Simulation summary

crystal, system, theory, remark, result
β-Ga2O3, "Li substituting for Ga neighboring Ti substituting for Ga, charge 0, spin 1/2, on the Ga site with 4 O at a mean 1.84 Å and the Ga site with 6 O at a mean 2.00 Å, about C1 symmetry, nucleus: Ga with 4 O at 1.83 to 1.86 Å, 3.31 Å from the atom with the most spin", PBEsol on HSE06 geometries, "the sign means little, as η is near 1", ⁶⁹Ga quadrupole coupling constant 15.8 MHz
GaN, "Mn substituting for Ga neighboring O substituting for N, charge +1, spin 2, about Cs symmetry, nucleus: Ga with 4 N at 1.94 to 1.98 Å, 3.24 Å from the atom with the most spin", r2SCAN on HSE06 geometries, -, ⁶⁹Ga quadrupole coupling constant 8.41 MHz; spin density integrated over the atom's Voronoi cell 0.009 electrons